{"compound": "Fe6AlSnC2", "space_group": "#225", "method": "r2SCAN+rVV10", "magnetic moment [Bohr magnetons per atom]": 1.13}
{"compound": "GdPd2P2", "space_group": "#139", "system": "in the unit cell of GdNi2P2", "method": "HSE06", "magnetic moment [Bohr magnetons per atom]": 1.40}
{"compound": "CrNi3", "space_group": "#166", "method": "PBEsol", "magnetic moment [Bohr magnetons per atom]": 0.51}
{"compound": "Cs2CrV2O8", "space_group": "#32", "method": "PBE+U", "magnetic moment [Bohr magnetons per atom]": 0.15}
{"compound": "CaNi5", "space_group": "#191", "system": "in the unit cell of GdNi5", "method": "r2SCAN", "magnetic moment [Bohr magnetons per atom]": 0.42}
{"compound": "Fe2AsO", "space_group": "#74", "method": "PBEsol", "magnetic moment [Bohr magnetons per atom]": 0.00}
{"compound": "Pb2CrWO6", "space_group": "#225", "system": "uniaxial strain ε = +0.8% along [110]", "method": "HSE06", "magnetic moment [Bohr magnetons per atom]": 0.20}
{"compound": "Mn5Fe2Co3", "space_group": "#123", "method": "PBEsol", "magnetic moment [Bohr magnetons per atom]": 1.79}
{"compound": "MgMnPd2", "space_group": "#166", "method": "HSE12s", "magnetic moment [Bohr magnetons per atom]": 0.00}
{"compound": "CsMnNiCl6", "space_group": "P312", "method": "LDA", "magnetic moment [Bohr magnetons per atom]": 0.67}
{"compound": "Cu3SF8", "space_group": "#21", "method": "PBEsol", "magnetic moment [Bohr magnetons per atom]": 0.08}
{"compound": "NiPt2", "space_group": "#65", "method": "AM05", "magnetic moment [Bohr magnetons per atom]": 0.39}
{"compound": "CoNiCu9Al", "space_group": "#156", "method": "r2SCAN", "magnetic moment [Bohr magnetons per atom]": 0.15}
{"compound": "Fe2Ir2Pd3", "space_group": "#160", "system": "in the unit cell of Fe2Co2Pd3", "method": "r2SCAN", "magnetic moment [Bohr magnetons per atom]": 1.08}
{"compound": "Gd4SnPTe2", "space_group": "#65", "system": "ordered, space group P2/m, 62% unlike pairs", "method": "HSE06", "magnetic moment [Bohr magnetons per atom]": 3.57}
{"compound": "CdMn2SSe2", "space_group": "#44", "method": "PBEsol+SOC", "remark": "not the ground state", "magnetic moment [Bohr magnetons per atom]": 1.67}
{"compound": "Fe3Co5Pd2", "space_group": "P3m1", "method": "PBEsol", "magnetic moment [Bohr magnetons per atom]": 1.66}
{"compound": "Cu2ZnO4", "space_group": "#227", "method": "HSE06", "magnetic moment [Bohr magnetons per atom]": 0.57}
{"compound": "HfFeBC", "space_group": "P4/nmm", "system": "+1.5% biaxial strain in the (001) plane", "method": "PBEsol", "remark": "not the ground state", "magnetic moment [Bohr magnetons per atom]": 0.30}
{"compound": "TiAlO3", "space_group": "#62", "system": "uniaxially strained by +3% along [010], zero transverse strain", "method": "r2SCAN", "magnetic moment [Bohr magnetons per atom]": 0.20}
{"compound": "CoPt6Ni5", "space_group": "#65", "method": "r2SCAN", "magnetic moment [Bohr magnetons per atom]": 0.74}
{"compound": "B2 NiMn", "system": "+1% (001) biaxial strain, out-of-plane dimension fixed", "method": "PBEsol+SOC", "magnetic moment [Bohr magnetons per atom]": 2.16}
{"compound": "Fe2Co3Pd4", "space_group": "#12", "method": "HISS", "magnetic moment [Bohr magnetons per atom]": 1.51}
{"compound": "HfV2Se6", "space_group": "#12", "system": "in the unit cell of HfPt2Se6", "method": "HSE06", "magnetic moment [Bohr magnetons per atom]": 0.24}
{"compound": "USiS", "space_group": "P4/nmm", "system": "+2.4% biaxial strain in the (001) plane", "method": "PBEsol+SOC", "magnetic moment [Bohr magnetons per atom]": 0.45}
{"compound": "FeRh2In", "space_group": "#123", "system": "120° spiral spin structure", "method": "PBEsol", "magnetic moment [Bohr magnetons per atom]": 0.00}
{"compound": "ZrFeSb", "space_group": "#186", "method": "LDA", "magnetic moment [Bohr magnetons per atom]": 0.30}
{"compound": "NaLi2CrO4", "space_group": "I-42m", "method": "HSE06", "magnetic moment [Bohr magnetons per atom]": 0.12}
{"compound": "Hf2NbFe4Ge4", "space_group": "Immm", "method": "r2SCAN", "magnetic moment [Bohr magnetons per atom]": 0.67}
{"compound": "Mn2CoS2O4", "space_group": "Cm", "system": "+0.8% uniaxial strain along [010]", "method": "r2SCAN+rVV10", "magnetic moment [Bohr magnetons per atom]": 0.73}
{"compound": "CrNi5Cu2", "space_group": "I4/mmm", "method": "BEEF-vdW", "magnetic moment [Bohr magnetons per atom]": 0.23}
{"compound": "Fe4NiGa2", "space_group": "R-3m", "system": "-1.5% biaxial strain in the (0001) plane", "method": "PBEsol", "magnetic moment [Bohr magnetons per atom]": 1.17}